Within r2SCAN meta-GGA, TmZn3 in Pnma is found to have a Tm 5d PDOS per atom integrated over occupied states of 2.9, an EF-referenced center of mass of the occupied Tm 5d partial DOS of -2.14 eV, a Zn 3d PDOS per atom integrated over occupied states of 9.9 and an EF-referenced center of mass of the occupied Zn 3d partial DOS of -7.38 eV.
Within r2SCAN meta-GGA, orthorhombic Zn₅Ga₂ in No. 72 is found to have a distance between nearest zinc atoms of 2.52 angstrom and a minimum Zn–Ga interatomic distance of 2.74 angstrom.
hexagonal Sr₂IrAl₃ in No. 194 was studied in r2SCAN meta-GGA, where its CIELAB lightness equals 76, its a* coordinate in CIELAB color space equals -7, its b* value equals 1 and its C* (CIELAB color) equals 7.
Within r2SCAN meta-GGA, orthorhombic Sr₄PdAu₃ in No. 25 is found to have a ΔEf of -0.8 eV atom⁻¹.
Within r²SCAN+U shifted to the HSE06 gap, NaFe2(HPO4)(PO4) in P-1 is found to have a n (λ = 589 nm, E at 14° to c) of 1.59, a refractive index for 589 nm light polarised at an angle of 29° to the a-axis of 1.60 and a real part of the refractive index at 589 nm with the electric field 49° off the b axis of 1.62.
Within r2SCAN meta-GGA, tetragonal Np₂Pd₂In in No. 127 is found to have an In 5s PDOS per atom integrated over occupied states of 1.1, an EF-referenced center of mass of the occupied In 5s partial DOS of -5.58 eV, an In 5p PDOS per atom integrated over occupied states of 2.0 and an EF-referenced center of mass of the occupied In 5p partial DOS of -2.17 eV.
Within r2SCAN meta-GGA, orthorhombic Zr₃Ni₄Ge₄ in No. 71 is found to have an interband ε2 averaged over 800–2500 nm of 32.
triclinic CuAu₂PS₄ in No. 1 was studied in r2SCAN meta-GGA, where its Cu 3d PDOS per atom integrated over occupied states equals 9.8, its occupied Cu 3d band center relative to the valence band maximum equals -2.00 eV, its Au 5d PDOS per atom integrated over occupied states equals 9.6, its occupied Au 5d band center relative to the valence band maximum equals -3.71 eV, its P 3p PDOS per atom integrated over occupied states equals 2.8 and its S 3p PDOS per atom integrated over occupied states equals 4.5.
hexagonal PdAs in No. 194 was studied in r2SCAN meta-GGA, where its plasma frequency equals 6.80 eV, its rms band velocity at the Fermi level equals 8.50 ×10⁵ m/s, its ρλ equals 9.55 ×10⁻¹⁶ Ω m², its minimum plasma frequency equals 6.40 eV, its Drude plasma energy (maximum over directions) equals 7.53 eV and its product of bulk resistivity and mean free path (ρ0λ) along the optimal axis equals 8.13 ×10⁻¹⁶ Ω m².
trigonal BaTa₂Se₆ in No. 162 was studied in r²SCAN+rVV10, where its bulk/shear modulus ratio equals 4.65, its longitudinal sound velocity equals 2.86 km s⁻¹, its shear-wave speed cs equals 1.17 km s⁻¹, its average acoustic velocity equals 1.32 km s⁻¹, its ΘD equals 128 K and its minimum lattice contribution to the thermal conductivity equals 0.30 W m⁻¹ K⁻¹.
Within r2SCAN meta-GGA, hexagonal Dy₃Ni₁₃B₂ in No. 191 is found to have a mean Bader basin volume V_Bader of Dy of 15.0 Å3, a mean Bader basin volume V_Bader of Ni of 12.6 Å3 and a mean Bader basin volume V_Bader of B of 7.6 Å3.
Within r2SCAN meta-GGA, hexagonal Hf₅In₃B in No. 193 is found to have a minimum Hf–B interatomic distance of 2.40 angstrom, a distance between nearest hafnium atoms of 2.86 angstrom and a minimum Hf–In interatomic distance of 2.94 angstrom.
monoclinic Ag₆Si₂O₇ in No. 12 was studied in r²SCAN shifted to the HSE06 gap, where its calculated absorption onset energy minus bandgap equals 0.52 eV, its direct absorption onset at α = 10 μm⁻¹ equals 3.29 eV, its direct optical absorption coefficient α at λ = 589 nm equals 1.5 per μm and its ideal solar cell efficiency η (thickness L = 0.5 μm, direct absorption) equals 16.3 %.
Within r²SCAN+rVV10, monoclinic La₆GeP₂Te₃ in No. 12 is found to have an interband ε2 at 3 eV of 7.6 and an interband ε2 at 5 eV of 8.6.
Within r2SCAN meta-GGA, orthorhombic Ti₄Co₃Cu in No. 47 is found to have a ΔEf of -0.3 eV atom⁻¹.
orthorhombic Sc₃Pt₂Zn₉ in No. 71 was studied in r2SCAN meta-GGA, where its energy width ΔE of the hyperbolic window equals 0.00 eV and its interband ε2 averaged over 800–2500 nm equals 47.
tetragonal ScPd₂Pt₅ in No. 139 was studied in r2SCAN meta-GGA, where its bare Drude plasma energy equals 4.39 eV, its smallest principal Drude plasma energy ħω_p equals 3.09 eV, its plasmonic quality factor −ε1/ε2 at 633 nm equals 0.41, its total solar absorptance of an opaque surface equals 30 %, its T_lum (film thickness 10 nm) equals 15 % and its energy width ΔE of the hyperbolic window equals 0.00 eV.
tetragonal RhPt₃ in No. 123 was studied in r2SCAN meta-GGA, where its density of states at the Fermi level with spin-orbit coupling equals 1.22 per eV per atom and its cohesion energy calculated with SO coupling equals 5.20 eV atom⁻¹.
Within r2SCAN meta-GGA, orthorhombic Ba₄Pd₃Au in No. 25 is found to have a second-order elastic constant C11 of 54.2 GPa, a second-order elastic constant C12 of 27.1 GPa, a second-order elastic constant C13 of 22.5 GPa, a second-order elastic constant C22 of 51.0 GPa, a second-order elastic constant C23 of 26.4 GPa and a second-order elastic constant C33 of 45.4 GPa.
monoclinic Ca₃Pt₃Ga₈ in No. 12 was studied in r2SCAN meta-GGA, where its optical dielectric constant (real part, 633 nm) equals -3.3 and its imaginary dielectric function ε2(633 nm) equals 23.
triclinic SrCa₇Mn₇TiO₂₃ in No. 1 was studied in r²SCAN+U, where its magnetic moment at the Ti site equals 0.04 μB.
monoclinic C₁₁H₁₀O₂ in No. 4 was studied in r²SCAN+rVV10 shifted to the HSE06 gap, where its n (λ = 589 nm, E at 39° to c) equals 1.88, its refractive index for 589 nm light polarised parallel to the b-axis equals 1.88 and its refractive index for 589 nm light polarised at an angle of 32° to the a-axis equals 2.04.
orthorhombic La₄PdTe₃ in No. 65 was studied in r²SCAN+rVV10, where its minimum La–Pd interatomic distance equals 3.00 angstrom and its minimum La–Te interatomic distance equals 3.18 angstrom.
Ru4O3F9 in P1 was studied in r2SCAN meta-GGA, where its incompressibility equals 57 GPa.